Simulation summary

According to ωB97X-D3(BJ), the encounter complex in the gas-phase protolytic reaction of HfF4 with PH3 yielding Hf(PH2)F3 and HF (singlet) has a Hf-F distance (bond that the reaction breaks) of 1.92 Å, a Hf-F Mayer bond order (bond that the reaction breaks) of 0.93, a H-P distance (bond that the reaction breaks) of 1.41 Å, a H-P Mayer bond order (bond that the reaction breaks) of 0.97, a Hf-P distance (bond that the reaction forms) of 2.87 Å and a Hf-P Mayer bond order (bond that the reaction forms) of 0.32.